Calculated properties

NbPt$_{5}$Cu$_{2}$ (No. 139) by HSE06 => calculated band gap 0.00 eV
CdAg$_{5}$Zn$_{2}$ (No. 139) by r2SCAN => calculated band gap 0.00 eV
Tl$_{2}$MgFCl$_{3}$ (No. 71) by r2SCAN => calculated smallest direct gap 3.099 eV
ZnGeSb (P-3m1) by LAK (remark: doubtful: it includes the strain energy of another functional's geometry) => formation energy 0.03 eV/atom
ilmenite-type magnesium metagermanate, uniaxially strained by -1.5% along [1$\bar{1}$00] by r2SCAN => electron effective mass 0.36 m_e
Ru2Ir9Co (P4/mmm) by r2SCAN => volume 13.9 Å³/atom
Mn3Pt (P-4m2) by LDA => density of states within about 0.4 eV of the Fermi level 1.238 states/eV per atom, largest spin moment on one atom 1.949 μB [experiment: Mn3Pt (cubic, Pm-3m): ordered moment 3 μB (for Mn, 77 K)]
ReW$_{2}$S$_{2}$Se$_{4}$ (No. 156) by optB88-vdW => density of states within about 0.2 eV of the Fermi level 0.251 states/eV per atom
1T'-tantalum ditelluride, external pressure of 1.5 GPa by r2SCAN+D3(BJ) => longest distance from Ta to its first shell of neighbours 2.893 Å, change in volume -3.465 %
Mg$_{4}$Rh$_{2}$NiAu (No. 166) by PBEsol => volume 14.8 Å³/atom
AgCu$_{5}$ (No. 155) by PET-OMat-S (machine-learned potential) => lowest optical phonon at the zone centre (negative if imaginary) 84.38 cm⁻¹
HfFe5 (F-43m), +2% biaxial strain in the (001) plane by r2SCAN => magnetic moment 1.97 μB/atom